Simulation summary

InRh₂V₂Zn (space group P4mm) by WC (remark: doubtful) -> DOS within ~0.4 eV of EF 0.859 states/eV per atom
AgOSc (space group P4/nmm) by AM05 -> lowest optical-branch frequency at the BZ center (negative for an imaginary mode) 62.88 cm-1
CaGaSiZn₂ (space group I4̄m2) by DFT (r2SCAN) -> formation energy from the elements -0.30 eV atom⁻¹
Li3Tl (space group Fm-3m), +1% biaxial strain in the (111) plane, other dimensions held by DFT (r2SCAN) -> avg. NN distance rNN 2.874 angstrom, minimum first-shell distance around Li 2.873 angstrom, longest Li–X distance (X = first-shell neighbor) 2.902 angstrom
BaPtSn₃ (space group I4mm) by hybrid DFT (HSE06) -> DOS within ~0.2 eV of EF 0.284 states/eV per atom
Ca₄Ge₃HfO₁₂ (space group P1̄) by DFT-PBEsol -> cell length a 5.338 angstrom, lattice parameter b 5.413 angstrom, lattice parameter c 7.597 angstrom, density ρ 5.664 g/cc, avg. NN distance rNN 1.987 angstrom
Co₂MgNi₂Sc (space group Imm2) by DFT (LDA) (remark: doubtful: it includes the strain energy of another functional's geometry) -> formation energy from the elements -0.30 eV atom⁻¹
CGePb₈ (space group R3m) by DFT (LDA) -> calculated energy gap 0.00 eV
BePbSb₄SnZn (space group I4̄) by PET-OMat-S (machine-learned potential) -> bulk elastic modulus 42 GPa
Zr6CoSe2 (space group P-62m) by MACE-MPA-0 (machine-learned potential) -> elastic tensor component C44 67.71 GPa, Poisson's ratio νH in the Hill approximation 0.330, polycrystalline longitudinal elastic wave velocity vl 5.437 km s⁻¹, transverse sound velocity vt of the polycrystalline aggregate 2.742 km s⁻¹, Debye temperature from elastic constants 341.4 K
Mo4SeTe7 (space group Cm) by TASK -> calculated energy gap 0.95 eV
B₂NiY (space group Amm2), under 2 GPa pressure by DFT-PBEsol -> lowest optical-branch frequency at the BZ center (negative for an imaginary mode) 149.2 cm-1
NaMgAs (space group P4/nmm) by evGW0@r2SCAN -> calculated energy gap 2.30 eV
Be₄Pb₂S₃Se₃ (space group P3m1) by hybrid DFT (HSE06) -> volume per atom 21.1 Å³/atom
Br₃Hg (space group C2) by PET-OMAD-S (machine-learned potential) (remark: doubtful: it relaxed to a cell whose proportions differ from the given one's by over 8%) -> formation energy from the elements -0.46 eV atom⁻¹
N₂Sc₄SeSn (space group P6̄m2) by DFT (LDA) -> DOS within ~0.2 eV of EF 0.349 states/eV per atom
RbCs2K2F5 (space group C2/m) by DFT (LDA) (remark: doubtful: it includes the strain energy of another functional's geometry) -> formation energy from the elements -2.86 eV atom⁻¹
CuMg₄Zn (space group I422) by DFT (LDA) -> formation energy from the elements -0.10 eV atom⁻¹
AlO₇ScSi₂ (space group C2) by DFT-PBEsol -> volume per atom 10.5 Å³/atom
NbO₆Pb₂Ti (space group P4/mmm) by HISS -> calculated energy gap 0.00 eV
InGaAsSb (space group Pmn21) by DFT (r2SCAN) (remark: without LO-TO splitting) -> highest phonon wavenumber at q = 0 (without LO–TO splitting) 246 cm-1
Al₃BW₈ (space group P422) by DFT-PBEsol -> formation energy from the elements 0.12 eV atom⁻¹
BiS₂Sc (space group C2/c), -2.4% uniaxial strain parallel to [010] by DFT-PBEsol -> DOS within ~0.2 eV of EF 0.132 states/eV per atom, uniaxial stress (+ tensile, − compressive) -1.761 GPa
In₂STe (space group Pmn2₁), -1.2% uniaxial strain parallel to [001] by DFT-PBEsol (remark: without LO-TO splitting) -> highest phonon wavenumber at q = 0 (without LO–TO splitting) 292 cm-1